Calculated properties

Ge2AsPSe2 [P-1] by rVV10 -> highest zone-center phonon frequency of the computed cell 322.3 1/cm, mixing enthalpy with respect to C2/m GeAsSe and C2/m GePSe 3.948 meV atom⁻¹
ordered In0.4Ga0.6Sb [Imm2] by r²SCAN (remark: without LO-TO splitting) -> highest phonon wavenumber at q = 0 (without LO–TO splitting) 215 1/cm
Ca3AlGaAs4 [C2] by PET-OMat-S (machine-learned potential) -> E_f -0.90 eV atom⁻¹
CaFe2Si2 [I4/mmm], -2% uniaxial strain along [100] by SCAN+rVV10 -> computed bandgap 0.00 eV
CaScZn4 [Pmmm], -2% biaxial strain in the (001) plane by HSE -> wavenumber of the lowest-lying optical phonon at the Brillouin zone centre (negative if imaginary) 92.18 1/cm
BaZnAlSi2 [I-4m2] by HSE -> DOS near E_F (about ±0.2 eV) 0.327 states/eV per atom
YScCu [I4mm] by GGA-PBEsol -> bulk modulus 65 GPa
NaSrTeI [R3m] by HSE06+BSE -> refractive index n at 589 nm with electron-hole interaction 2.441